Simulation summary

Compound & System & Functional & Remark & Result \\
\hline
water attack on cluster-modeled SiGe (GeH2(SiH3)-SiH3) with Ge-Si bond rupture in aqueous solution & 4 additional explicit water molecules, pure water, direct pathway without an adduct & r2SCAN-D4/SMD//B3LYP-D4 & this method missed its lab check; in ωB97M-V/SMD it lies below a neighboring minimum, so is no barrier from that side & Gibbs energy of the second transition state relative to the separated reactants (Ge-O breaks and H transfer, 25 °C) 172.1 kJ/mol \\
the aqueous cleavage of the Si-N bond of Si(NH2)3-NH2 (a cluster model of silicon nitride) by acid hydrolysis with H3O⁺ & 4 further explicit waters, etchant at 1 mol/L, associative path & ωB97M-V/C-PCM//B3LYP-D4 & this method missed its lab check; in ωB97M-V/SMD it lies below a neighboring minimum, so is no barrier from that side & Gibbs energy of the second transition state relative to the separated reactants (H transfer, 25 °C) -21.6 kJ/mol; Gibbs energy of the third transition state relative to the separated reactants (2 H transfers, 25 °C) -16.7 kJ/mol \\
the aqueous oxidation of the Ge-H bond of Ge(GeH3)2F-H (a cluster model of germanium) by peracetic acid & 3 further explicit waters, etchant at 1 mol/L, multistep oxidation & ωB97M-V/SMD//B3LYP-D4 & this method missed its lab check; probably too high, as this functional overestimates saddles with a long O-O bond & Gibbs energy of the second transition state relative to the separated reactants (Ge-O forms, H-O forms, Ge-H breaks and O-O breaks, 25 °C) 124.8 kJ/mol \\
wet-etch step in which HF in water breaks the Si-O bond of the SiO2 cluster model Si(OH)2F-OSi(OH)3 & microsolvated with 1 extra H2O, 1 mol·L⁻¹ etchant, associative (via adduct) & ωB97M-V/SMD//B3LYP-D4 & this method missed its lab check; in ωB97M-V/SMD it lies below a neighboring minimum, so is no barrier from that side & Gibbs energy of the second transition state relative to the separated reactants (H transfer, 25 °C) 25.9 kJ/mol \\
Si(NHSiH3)(OH)2-NHSiH3 + H3O⁺ acid hydrolysis reaction in water (Si–N cleavage, silicon nitride cluster model) & 3 additional explicit water molecules, 1 M etchant, associative mechanism & ωB97M-V/SMD//B3LYP-D4 & this method missed its lab check; in ωB97M-V/SMD it lies below a neighboring minimum, so is no barrier from that side & Gibbs energy of the second transition state relative to the separated reactants (H transfer, 25 °C) 31.4 kJ/mol \\
the aqueous cleavage of the Ge-Ge bond of GeH(GeH3)(OH)-GeH3 (a cluster model of germanium) by water (helped by H3PO4) & 3 further explicit waters, etchant at 1 mol/L, direct path with no adduct & ωB97M-V/C-PCM//B3LYP-D4 & this method missed its lab check; in ωB97M-V/SMD it lies below a neighboring minimum, so is no barrier from that side & Gibbs energy of the second transition state relative to the separated reactants (H transfer, 25 °C) 163.5 kJ/mol \\
the aqueous cleavage of the Si-O bond of Si(OH)F2-OH by HF & 3 further explicit waters, etchant at 1 mol/L, associative path & LC-ωPBE-D3(BJ)/SMD//B3LYP-D4 & this method missed its lab check; in ωB97M-V/SMD it lies below a neighboring minimum, so is no barrier from that side & Gibbs energy of the second transition state relative to the separated reactants (H transfer, 25 °C) 10.0 kJ/mol \\
cleavage of the Si–Si bond in the Si cluster model Si(OH)3-Si(SiH3)3 by aqueous OH⁻ & 3 additional explicit water molecules, 1 M etchant, associative mechanism & PBE0-D3(BJ)/SMD//B3LYP-D4 & this method missed its lab check; in ωB97M-V/SMD it lies below a neighboring minimum, so is no barrier from that side & Gibbs energy of the second transition state relative to the separated reactants (Si-Si breaks, 25 °C) 8.9 kJ/mol \\
the aqueous cleavage of the Ge-Si bond of GeH2-Si on an edge of a ten-atom cage cut from silicon and capped with H, as on a (100) face, with Si elsewhere (a cluster model of SiGe) by water & 3 further explicit waters, in pure water, direct path with no adduct & ωB97M-V/C-PCM//B3LYP-D4 & this method missed its lab check; in ωB97M-V/SMD it lies below a neighboring minimum, so is no barrier from that side & Gibbs energy of the second transition state relative to the separated reactants (H transfer, 25 °C) 172.3 kJ/mol \\
the aqueous cleavage of the Sn-O bond of Sn(OH)-OSnOH (a cluster model of SnO) by HF & 3 further explicit waters, etchant at 1 mol/L, a path on which the metal first binds the new group & ωB97M-V/SMD//B3LYP-D4 & this method missed its lab check; no saddle was found, so a constrained structure stands in for it; includes the metal's uptake of water; the metal may hold too few waters; forms with a further bridge, which can be much lower, were left out & Gibbs energy of the second transition state relative to the separated reactants (Sn-O breaks, 25 °C) -81.7 kJ/mol \\
the aqueous cleavage of the Si-N bond of Si(NH2)2(OH)-NH2 (a cluster model of silicon nitride) by HF with H3PO4 & 3 further explicit waters, etchant at 1 mol/L, its parts already together, associative path & ωB97M-V/C-PCM//B3LYP-D4 & this method missed its lab check; in ωB97M-V/SMD it lies below a neighboring minimum, so is no barrier from that side & Gibbs energy of the second transition state relative to the separated reactants (2 H transfers, 25 °C) -26.5 kJ/mol; Gibbs energy of the third transition state relative to the separated reactants (H transfer, 25 °C) -57.7 kJ/mol; Gibbs energy of the fifth transition state relative to the separated reactants (2 H transfers, 25 °C) -77.8 kJ/mol \\
the aqueous cleavage of the Ge-Ge bond of Ge(OGeH3)3-GeH3 (a cluster model of germanium under its native oxide) by F⁻ & 3 further explicit waters, etchant at 1 mol/L, associative path & ωB97M-V/SMD//B3LYP-D4 & this method missed its lab check; no saddle was found, so a constrained structure stands in for it & Gibbs energy of the second transition state relative to the separated reactants (Ge-Ge breaks, 25 °C) 130.4 kJ/mol \\
the aqueous cleavage of the Si-N bond of Si(NHSiH3)2F-NHSiH3 (a cluster model of silicon nitride) by acid hydrolysis with H3O⁺ & 3 further explicit waters, etchant at 1 mol/L, associative path & DLPNO-CCSD(T)/CBS//B3LYP-D4 plus ωB97M-V/SMD solvation & this method missed its lab check; in ωB97M-V/SMD it lies below a neighboring minimum, so is no barrier from that side & Gibbs energy of the second transition state relative to the separated reactants (H transfer, 25 °C) 36.2 kJ/mol; Gibbs energy of the third transition state relative to the separated reactants (H transfer, 25 °C) 33.3 kJ/mol \\
reaction of aqueous HF plus H3O⁺ that breaks the Ge–N bond in a GeF3-NH2 cluster representing the oxidized surface of germanium nitride & 1 M pre-complexed etchant, +3 explicit H2O, associative route & r2SCAN-D4/SMD//B3LYP-D4 & this method missed its lab check; in ωB97M-V/SMD it lies below a neighboring minimum, so is no barrier from that side & Gibbs energy of the second transition state relative to the separated reactants (H transfer, 25 °C) -20.7 kJ/mol \\
the aqueous cleavage of the Zn-O bond of Zn(OH)(H2O)2-OSn(OH)3 (a cluster model of an oxide of In, Ga, Zn or Sn, such as IGZO or ITO) by H2O2 (keeping its O-O bond) & 3 further explicit waters, etchant at 1 mol/L, a path on which the metal first binds the new group & r2SCAN-D4/SMD//B3LYP-D4 & this method missed its lab check; in ωB97M-V/SMD it lies below a neighboring minimum, so is no barrier from that side; includes the metal's uptake of water; the metal may hold too few waters; forms with a further bridge, which can be much lower, were left out & Gibbs energy of the second transition state relative to the separated reactants (H transfer, 25 °C) -112.1 kJ/mol \\
silicon-germanium bond oxidation by an aqueous etchant of H2O2 plus HCl in the Si(GeH3)2(OH)-GeH3 cluster used to model SiGe & 3 additional explicit water molecules, 1 M preassociated etchant, stepwise oxidation & PBE0-D3(BJ)/SMD//B3LYP-D4 & this method missed its lab check; a structure keeps a stray imaginary mode & Gibbs energy of the second transition state relative to the separated reactants (Si-O forms, Ge-O forms, Si-Ge breaks and O-O breaks, 25 °C) 103.0 kJ/mol \\